DFT results

Within LDA, tetragonal Al3 Au1 Ru2 (1 1 0) [P4/mmm, tetragonal] (4.3 Å thick layer) (remark: doubtful: it includes the strain energy of another functional's geometry) is found to have a surface energy of 2.19 J/m2.
Within LDA, tetragonal Bi1 F4 Li1 (1 0 1) [I4₁/a, tetragonal] (14.3 Å thick layer) (remark: doubtful: it includes the strain energy of another functional's geometry) is found to have a surface energy of 1.02 J/m2.
hexagonal ordered V₂In₀.₅Al₀.₅C (112̄0) [P6̄m2, hexagonal] (7.3 Å thick layer) was studied in HSE06 (remark: doubtful: it includes the strain energy of another functional's geometry), where its surface energy equals 2.60 J/m2.
Within r²SCAN+D4, tetragonal Ag1 Cu1 (1 1 0) [P4/mmm, tetragonal] (6.1 Å thick layer) is found to have a surface energy of 1.50 J/m2.
tetragonal Pd1 Pt5 (1 1 0) [P4/mmm, tetragonal] (3.9 Å thick layer) was studied in PBEsol, where its surface energy equals 2.21 J/m2.
Within HSEsol, the (010) surface of HfRuSi [Pnma] (8.1 Å film) (remark: doubtful: it includes the strain energy of another functional's geometry) is found to have a surface energy of 3.03 J/m2.
Within rMS-RPBEl, the (001) surface of Ti2Ta2C3 [C2/m] (5.2 Å film) (remark: doubtful: it includes the strain energy of another functional's geometry) is found to have a surface energy of 2.30 J/m2.
Within HSE06, the (11-20) surface of Sn3Ge4C [P3m1] (10.1 Å film) (remark: doubtful: it includes the strain energy of another functional's geometry) is found to have a surface energy of 0.59 J/m2.
hexagonal ordered ZnW₀.₅Mo₀.₅N₂ (112̄0) [P6̄m2, hexagonal] (7.2 Å thick layer) was studied in PBEsol, where its surface energy equals 2.68 J/m2.
Within SevenNet-l3i5 (machine-learned potential), monoclinic ordered AgGaS₀.₅Se₁.₅ (1 0 0) [C2, monoclinic] (5.4 Å thick layer) is found to have a surface energy of 0.54 J/m2.
Within r2SCAN, tetragonal Ag2 Mg1 Pt5 (1 0 0) [I4/mmm, tetragonal] (3.9 Å thick layer) is found to have a surface energy of 1.77 J/m2.
The (11-20) surface of CaAg2S2 [P-3m1] (6.2 Å film) was studied in PET-OMat-S (machine-learned potential), where its surface energy equals 0.55 J/m2.